ordered Sc0.25In0.25Al0.5N (space group Pmm2), Zn at the Al position (ZnAl) (site 1 of 2), site fraction 1/8
functional: mBJ
remark: doubtful: the moment doesn't fit the electron count, so bands are partly filled on this k-mesh
total magnetic moment per cell: 0.630 Bohr magnetons
maximum atom-resolved spin moment: 0.112 Bohr magnetons

CsMgTlCl6 (space group P312), Se at the Cl position (SeCl), site fraction 1/18
functional: r²SCAN+D3(BJ)-ATM
total magnetic moment per cell: 1 Bohr magnetons
maximum atom-resolved spin moment: 0.678 Bohr magnetons

ramsdellite TiO2 (space group Pnma), As substituting for O (site 1 of 2), 1 in 16
functional: DFT (r2SCAN)
total magnetic moment per cell: 1 Bohr magnetons
maximum atom-resolved spin moment: 0.422 Bohr magnetons

Rb3MnH5 (space group I4/mcm), Co substituting for Mn, 1 in 4
functional: mTASK
remark: not the ground state
total magnetic moment per cell: 18 Bohr magnetons
maximum atom-resolved spin moment: 4.551 Bohr magnetons

glaserite-type K3ScV2O8, neutral O vacancy (Vac_O) (2-fold site), supercell of 42 atoms
functional: DFT-PBEsol
total magnetic moment per cell: 2 Bohr magnetons
maximum atom-resolved spin moment: 0.972 Bohr magnetons

wurtz-stannite Cu2HgSiS4, Sb at the Hg position (SbHg), site fraction 1/4
functional: DFT-PBEsol
total magnetic moment per cell: 0.926 Bohr magnetons
maximum atom-resolved spin moment: 0.239 Bohr magnetons

Mg2Zn4SeTe5 (space group P3m1), neutral Zn-on-Te antisite (ZnTe) (site 5 of 5), supercell of 36 atoms
functional: hybrid DFT (HSE06)
remark: doubtful
total magnetic moment per cell: 2 Bohr magnetons

Ga4Al2P3Sb3 (space group Pm), neutral Sb vacancy (next to 1 Al and 3 Ga), 24-atom cell
functional: B1WC
remark: doubtful
total magnetic moment per cell: 0.001 Bohr magnetons
maximum atom-resolved spin moment: 0.001 Bohr magnetons

tetragonal SrMoO4, Ta at the Mo position (TaMo), site fraction 1/4
functional: WC
total magnetic moment per cell: 1 Bohr magnetons
maximum atom-resolved spin moment: 0.171 Bohr magnetons

Cs4KCuO2Se (space group P4/mmm), neutral Cu-on-Se antisite (CuSe), supercell of 36 atoms
functional: DFT-PBEsol
remark: doubtful
total magnetic moment per cell: 0.500 Bohr magnetons
maximum atom-resolved spin moment: 0.050 Bohr magnetons

ordered In0.375Ga0.625Se0.5S0.5 (space group P1), P at the S position (PS) (site 2 of 4), site fraction 1/8
functional: PBE0
remark: doubtful
total magnetic moment per cell: 0.500 Bohr magnetons
maximum atom-resolved spin moment: 0.166 Bohr magnetons

CsAlH2 (space group Cmcm), neutral H vacancy, 64-atom cell
functional: DFT-PBEsol
total magnetic moment per cell: 1 Bohr magnetons
maximum atom-resolved spin moment: 0.044 Bohr magnetons